Computed values

compound; case; functional; remark; result
polar orthorhombic (Pca21) HfO2 with Sr on 9.38% of the cation sites and compensating vacancies on 4.69% of the O sites; stress-free, one quasi-random Hf29Sr3O61 cell; r2SCAN meta-GGA; the polar phase is strongly distorted; "⟨ε^S⟩, static relative permittivity 26.6; static dielectric constant along the long a axis at fixed strain 21.4; clamped static relative permittivity along b 26.4; ε_33^S (static, polar axis c) 31.9"
tetragonal (P42/nmc) HfO2:Gd with Gd at a cation-site fraction of 6.25% and compensating V_O at an O-site fraction of 1.56%; clamped to the polar phase's (001) plane at +2% biaxial strain, in its own lowest orientation, one quasi-random Hf30Gd2O63 cell; DFT (PBEsol); "the same calculation in r2SCAN+rVV10 missed its lab check; the tetragonal cell is distorted, and is tetragonal only on average"; "⟨ε^S⟩, static relative permittivity 27.2; zero-frequency out-of-plane permittivity, strain-clamped, with in-plane fourfold axis 27.9; smallest principal component of the clamped static dielectric tensor 18.0; intermediate principal static dielectric constant at constant strain 27.6; maximum principal value of the clamped static dielectric tensor (constant strain) 36.0"
Hf0.5Zr0.5O2 (T phase, P42/nmc symmetry); clamped to the polar phase's (001) plane at -3% biaxial strain, in its own lowest orientation, one quasi-random Hf16Zr16O64 cell; r2SCAN meta-GGA; the same calculation in r2SCAN+rVV10 missed its lab check; "⟨ε^S⟩, static relative permittivity 52.3; static relative permittivity perpendicular to the film (constant strain, fourfold axis normal to the film) 17.1; smallest principal component of the clamped static dielectric tensor 17.1; intermediate principal static dielectric constant at constant strain 60.5; maximum principal value of the clamped static dielectric tensor (constant strain) 79.4"
tetragonal (P42/nmc) HfO2; stress-free; DFT (PBEsol); "the same calculation in r2SCAN+rVV10 missed its lab check; functionals disagree widely"; "⟨ε^S⟩, static relative permittivity 85.4; smallest principal component of the clamped static dielectric tensor 17.9; intermediate principal static dielectric constant at constant strain 116.2; maximum principal value of the clamped static dielectric tensor (constant strain) 122.2"
polar orthorhombic (Pca21) Hf0.5Zr0.5O2 with Sb on 18.8% of the cation sites and compensating vacancies on 4.69% of the O sites; stress-free, one quasi-random Hf13Zr13Sb6O61 cell; DFT (PBEsol); -; "⟨ε^S⟩, static relative permittivity 26.8; static dielectric constant along the long a axis at fixed strain 24.1; clamped static relative permittivity along b 28.2; ε_33^S (static, polar axis c) 28.2"
tetragonal (P42/nmc) ZrO2:Y with Y at a cation-site fraction of 6.25% and compensating V_O at an O-site fraction of 1.56%; clamped to the polar phase's (001) plane at -3% biaxial strain, in its own lowest orientation, one quasi-random Zr30Y2O63 cell; r2SCAN meta-GGA; the same calculation in r2SCAN+rVV10 missed its lab check; "⟨ε^S⟩, static relative permittivity 37.5; static relative permittivity perpendicular to the film (constant strain, fourfold axis normal to the film) 19.8; smallest principal component of the clamped static dielectric tensor 19.8; intermediate principal static dielectric constant at constant strain 43.7; maximum principal value of the clamped static dielectric tensor (constant strain) 48.9"
rutile-type TiO2 with 2 substitutional Al on the Ti sublattice and 1 vacancy on the O sublattice per 16-formula-unit cell; lowest arrangement found, (101) film clamped to the lattice of IrO2, space group Cm, the ideal rutile cell's axes, single domain at 0 K and fixed strain; DFT-LDA; "the same calculation in r2SCAN+rVV10 missed its lab check; the rutile cell can't hold a distortion that may lower it; functionals give different space groups; for one orientation of the dopants; the cell is polar, so this may be a frozen ferroelectric's response; undoped rutile TiO2 comes out much too soft"; "average total (electronic + ionic) dielectric constant 165; static out-of-plane permittivity 272; static ε_r (E ∥ a) 80.7; static dielectric constant along b 67.4; static permittivity ε_c 348"
tetragonal (P42/nmc) ZrO2:Be with Be at a cation-site fraction of 3.12% and compensating V_O at an O-site fraction of 1.56%; clamped to the polar phase's (001) plane at -2% biaxial strain, in its own lowest orientation, one quasi-random Zr31BeO63 cell; r2SCAN+rVV10; this method missed its lab check; "⟨ε^S⟩, static relative permittivity 38.4; zero-frequency out-of-plane permittivity, strain-clamped, with in-plane fourfold axis 50.5; smallest principal component of the clamped static dielectric tensor 19.4; intermediate principal static dielectric constant at constant strain 43.9; maximum principal value of the clamped static dielectric tensor (constant strain) 51.9"
Pca2₁ Hf0.5Zr0.5O2 with 6.25% V on cation sites and 3.12% N on anion sites; stress-free, one quasi-random Hf15Zr15V2O62N2 cell; DFT (PBEsol); -; "⟨ε^S⟩, static relative permittivity 26.4; static dielectric constant along the long a axis at fixed strain 23.0; clamped static relative permittivity along b 28.3; ε_33^S (static, polar axis c) 27.9"
Sr3Ti2O7:La,Sc (RP structure, 1 La_Sr and 1 Sc_Ti per 2 f.u.); lowest arrangement found, stress-free, space group P1, the ideal Ruddlesden-Popper cell's axes a ≤ b, single domain at 0 K and fixed strain; r2SCAN+rVV10 with PBEsol's Born charges and ε∞; "this method missed its lab check; the cell is polar, so this may be a frozen ferroelectric's response"; "average total (electronic + ionic) dielectric constant 58.2; static ε_r (E ∥ a) 88.4; static dielectric constant along b 62.4; static permittivity ε_c 23.8"
yttrium-doped Hf0.5Zr0.5O2 in the polar Pca2_1 phase, Y on 6.25% of cation sites with compensating V_O on 1.56% of O sites; (111) film at -2% biaxial strain, one quasi-random Hf15Zr15Y2O63 cell; DFT-LDA; not checked against measurements; "⟨ε^S⟩, static relative permittivity 22.3; static relative permittivity ε_r along the film normal at constant strain 22.7; mean electronic dielectric constant 5.25; static dielectric constant along the long a axis at fixed strain 19.1; clamped static relative permittivity along b 23.3; ε_33^S (static, polar axis c) 24.5"
tetragonal (P42/nmc) ZrO2 with Ge on 6.25% of the cation sites; clamped to the polar phase's (111) plane at +3% biaxial strain, in its own lowest orientation, one quasi-random Zr30Ge2O64 cell; r2SCAN meta-GGA; "the same calculation in r2SCAN+rVV10 missed its lab check; the tetragonal cell is distorted, and is tetragonal only on average"; "⟨ε^S⟩, static relative permittivity 35.4; clamped out-of-plane static dielectric constant, with the fourfold axis tilted about 55° from the normal 25.7; smallest principal component of the clamped static dielectric tensor 19.7; intermediate principal static dielectric constant at constant strain 29.2; maximum principal value of the clamped static dielectric tensor (constant strain) 57.2"
perovskite SrTiO3 with 1 Al for Ti and 1 Ta for Ti in 4 formula units; lowest arrangement found, stress-free, space group P4/m, pseudocubic axes a ≤ b ≤ c, single domain at 0 K and fixed strain; DFT (PBEsol); "the same calculation in r2SCAN+rVV10 missed its lab check; functionals disagree over twofold along one direction; omits the quantum motion that keeps real SrTiO3 non-polar"; "average total (electronic + ionic) dielectric constant 135; static ε_r (E ∥ a) 71.4; static dielectric constant along b 71.4; static permittivity ε_c 261"
tetragonal (P42/nmc) Hf0.5Zr0.5O2:Ba with Ba at a cation-site fraction of 3.12% and compensating V_O at an O-site fraction of 1.56%; clamped to the polar phase's (111) plane at -2% biaxial strain, in its own lowest orientation, one quasi-random Zr16Hf15BaO63 cell; r2SCAN meta-GGA; "the same calculation in r2SCAN+rVV10 missed its lab check; the tetragonal cell is distorted, and is tetragonal only on average"; "⟨ε^S⟩, static relative permittivity 29.0; clamped out-of-plane static dielectric constant, with the fourfold axis tilted about 55° from the normal 28.6; smallest principal component of the clamped static dielectric tensor 18.7; intermediate principal static dielectric constant at constant strain 30.0; maximum principal value of the clamped static dielectric tensor (constant strain) 38.5"
Pb-doped rutile TiO2 with 1 Pb replacing Ti and 2 interstitial H per 8 formula units; lowest arrangement found, stress-free, space group Cm, the ideal rutile cell's axes a ≤ b, single domain at 0 K and fixed strain; DFT-LDA; "the same calculation in r2SCAN+rVV10 missed its lab check; undoped rutile TiO2 comes out much too soft"; "average total (electronic + ionic) dielectric constant 46.8; static ε_r (E ∥ a) 41.9; static dielectric constant along b 51.8; static permittivity ε_c 46.6"
tetragonal (P42/nmc) ZrO2 with Si on 6.25% of the cation sites; clamped to the polar phase's (001) plane at 0% biaxial strain, in its own lowest orientation, one quasi-random Zr30Si2O64 cell; r2SCAN+rVV10; "this method missed its lab check; the tetragonal cell is distorted, and is tetragonal only on average"; "⟨ε^S⟩, static relative permittivity 36.3; zero-frequency out-of-plane permittivity, strain-clamped, with in-plane fourfold axis 41.2; smallest principal component of the clamped static dielectric tensor 19.1; intermediate principal static dielectric constant at constant strain 34.7; maximum principal value of the clamped static dielectric tensor (constant strain) 55.1"